| Formula | Space group | System | Functional | Remark | Result |
|---|---|---|---|---|---|
| Fe3NiB2 | Fmm2, No. 42 | -2% strain applied along the [001] axis | DFT-PBEsol | - | net moment 0.96 μB per atom |
| silicon dioxide (SiO2) | P6322, No. 182 | external pressure of 8 GPa | MACE-MPA-0 (machine-learned potential) | - | lowest optical phonon at the zone centre (negative if imaginary) -84.60 cm⁻¹ |
| MnCl2 | C2/m | +2.25% shear strain between [100] and [010] | DFT-HSE06 | - | computed band gap 4.88 eV |
| PbCdTe2 | P3m1, No. 156 | - | PET-OMat-S (machine-learned potential) | without LO-TO splitting | top optical phonon 127 cm⁻¹ |
| LiCuSn2 | P-3m1, No. 164 | - | DFT (LDA) | doubtful: it includes the strain energy of another functional's geometry | energy of formation -0.14 eV per atom |
| hafnium orthosilicate (HfSiO4) | Ima2, No. 46 | +1% strain applied along the [100] axis | AM05 | doubtful | hole mass (harmonic mean over directions) 2.165 m_e |
| HfZrCN | R3m, No. 160 | - | DFT-PBE | - | lattice constant a 3.269 Å; lattice constant c 16.04 Å; density 9.923 g/cm³; mean distance to the nearest neighbour 2.300 Å |
| Sc5Si3 | P63/mcm, No. 193 | keeping the Sc5Ge3 lattice | optB88-vdW | - | density of states within about 0.4 eV of the Fermi level 0.730 states/eV per atom |